Computed values

r2SCAN run on CaTl2Cl4 (C2/m) finished: enthalpy of formation = -1.85 eV per atom
LDA run on RbBa2TaO5 (Immm) (remark: doubtful: it includes the strain energy of another functional's geometry) finished: enthalpy of formation = -2.97 eV per atom
PET-OMat-S (machine-learned potential) run on CrRh3 (Pm-3m) finished: enthalpy of formation = -0.12 eV per atom
HSE06 run on Mg2CdZn2Te5 (I-4m2) finished: enthalpy of formation = -0.77 eV per atom
r2SCAN run on Ni4SeTe3 (R3m) finished: enthalpy of formation = -0.11 eV per atom
PET-OMAD-S (machine-learned potential) run on MgCd3HgSeTe4 (Cm) finished: enthalpy of formation = -0.44 eV per atom
MACE-MPA-0 (machine-learned potential) run on BaSr2ZrAl2O9 (P-3m1) finished: enthalpy of formation = -2.93 eV per atom
LDA run on InGa5Sb6 (P-4m2) (remark: doubtful: it includes the strain energy of another functional's geometry) finished: enthalpy of formation = -0.10 eV per atom
HSE06 run on Sr4Ag3AuBi4 (Cm) (remark: doubtful: it includes the strain energy of another functional's geometry) finished: enthalpy of formation = -0.74 eV per atom
r2SCAN run on Mg2Zr2Cd (I4/mmm) finished: enthalpy of formation = -0.04 eV per atom
PET-OMat-S (machine-learned potential) run on Sc2SbTe (R-3m) finished: enthalpy of formation = -1.05 eV per atom
r2SCAN run on YScOSe2 (P4/nmm) finished: enthalpy of formation = -2.64 eV per atom